Computed values

According to r2SCAN+rVV10 with HSE06 band edges, F-43m GaP(110) on P-4m2 InGaSb2(100) [zincblende (110)] has a barrier height for holes going from GaP to InGaSb2 of -0.958 eV and a barrier height for electrons going from InGaSb2 to GaP of 1.14 eV.